Calculations on Mg/Ge co-substituted wurtzite AlN with cation-site fractions of 12.5% Mg and 12.5% Ge (stress-free, one quasi-random Al36Mg6Ge6N48 cell, uniform polarization reversal through the layered hexagonal structure) with r2SCAN+rVV10 yield a volume per cation at the transition state of 20.18 Å^3, a c/a (TS) of 1.290 and a calculated VBM–CBM gap (at the transition state) of 2.60 eV.
With HISS, we obtain for a substitutional Au dopant adjacent to a substitutional Ge dopant (Au_Si–Ge_Si) in silicon-I (net spin 3 μB at charge 0 and 2 μB at charge -1, in a metastable form at charge -1) (remark: the spin is unsure; the pair isn't bound at some charges; such values missed their lab check) a luminescence band width at 0 K for capture of an electron by the defect with charge 0 of 0.11 eV and a spectral width of the emission at T = 0 K (h⁺ capture, initial q = -1) of 0.13 eV.
Calculations on Hf on Zr's site next to N on O's site in monoclinic ZrO2 (space group P21/c) (charge +2, spin 1/2, on the O site with 3 Zr at a mean 2.09 Å, about C1 symmetry, nucleus: Zr with 7 O at 2.07 to 2.31 Å, 3.15 Å from the atom with the most spin) with PBEsol on HSE06 geometries (remark: the isotropic part is numerically unsure by about 3 MHz; the isotropic part lacks core polarization) yield a ⁹¹Zr isotropic hyperfine coupling constant of -14.7 MHz.
With rev-vdW-DF2//r2SCAN+rVV10, we obtain for the reaction Sn* + 4 F* + 3 Htfac(g) → Sn vacancy + SnF(tfac)3(g) + 3 HF(g) (tfac = trifluoroacetylacetonate) at a top Sn atom (originally bonded to 5 O and 1 F) on rutile SnO₂(110) fluorinated to a coverage of 9.3 F atoms/nm² (1.29 nm² cell) (remark: r2SCAN+rVV10 missed its lab check on which materials etch; sensitive to the slab's thickness) a ΔE_rxn per atom removed (overall reaction) of 4.59 eV.